compound	symmetry	functional	remark	result
Ba₂MgCd₄Al₃	P-4m2, no. 115	DFT-PBEsol	-	elastic stiffness constant C33 56.55 GPa; elastic stiffness constant C44 30.58 GPa; Poisson's ratio νH in the Hill approximation 0.299; polycrystalline longitudinal sound velocity 3.703 km/s; polycrystalline transverse sound velocity 1.982 km/s; elastic Debye temperature θD 223.6 K
BeMg₄Se₃Te₂	Imm2, no. 44	SevenNet-l3i5 (machine-learned potential)	-	K0 41 GPa
ZrTe	F-43m, no. 216	DFT (LDA)	doubtful: it includes the strain energy of another functional's geometry	relative energy E_rel (reference: I41md structure) 961.4 meV/atom
Fe3Pd	Pmmn	DFT-r2SCAN	-	theoretical density 8.677 g/cm³; average distance from each atom to its closest neighbor 2.525 Å; lattice parameter a 4.401 Å; lattice parameter b 5.072 Å; lattice constant c 4.697 Å; mean Fe-site bond distance (CN = 12) 2.653 Å